r2SCAN gives interstitial H in a stack of monoclinic HfO2(001) between TaC(001) electrodes (3.8 Å inside the electrode from interface 2, 7.5×10¹³ per cm²) (remark: one site in one model) a nearest-neighbor distance of the H atom, to C of 1.12 angstrom and a QTAIM atomic charge of H of -0.18 e.